Calculated properties

Task: estimate the HSE06 result for La2Cu2SbP [P-6m2, no. 187].
Answer: calculated band gap 0.0 eV

Task: estimate the r2SCAN result for CrIr [Pmma, no. 51].
Answer: density of states within about 0.2 eV of the Fermi level 0.843 states/eV per atom and mean Fermi velocity 3.970 10⁵ m/s

Q: What does r²SCANh give for nickel thiogallate [C2/m, no. 12]?
A: The largest spin moment on one atom is 1.526 μB.

Q: What does PBEsol give for NaCd2GaSe4 [I-42m, no. 121]?
A: The elastic Debye temperature is 177.8 K.

Task: estimate the PBEsol result for rocksalt chromium monocarbide (+1.6% biaxial strain in the (110) plane, other dimensions held).
Answer: density of states within about 0.2 eV of the Fermi level 1.079 states/eV per atom, mean Fermi velocity 2.593 10⁵ m/s, spin polarisation near the Fermi level 47.12 %, largest spin moment on one atom 1.049 μB, energy relative to the unstrained cell 9.158 meV/atom and mean in-plane stress, positive in tension 8.735 GPa

Q: What does HSEsol give for Sr2InSi [Amm2, no. 38]?
A: The lowest optical phonon at the zone centre (negative if imaginary) is 86.90 cm⁻¹.

Q: What does PBEsol give for B3N2Sb [P-4m2, no. 115]?
A: The volume is 9 Å³ per atom.

Q: What does r2SCAN give for SrAuIn [P-1, no. 2]?
A: The density of states within about 0.4 eV of the Fermi level is 0.507 states/eV per atom and the highest zone-centre vibration of the computed cell is 142.6 cm⁻¹.

Task: estimate the WC result for Rh2Sn3Pb [Fmm2, no. 42] (at 12 GPa).
Answer: density of states within about 0.2 eV of the Fermi level 0.376 states/eV per atom

Q: What does HISS give for zinc tin antimonide [I-42d, no. 122] (+0.75% biaxial strain in the (110) plane)?
A: The volume is 31 Å³ per atom.

Task: estimate the MS-B86bl result for Cs2MgPbSe4 [I-42m, no. 121].
Answer: energy of formation -0.9 eV per atom

Q: What does HSE06 give for SbB3As4 [P-4m2, no. 115]?
A: The energy of formation is 0.1 eV per atom.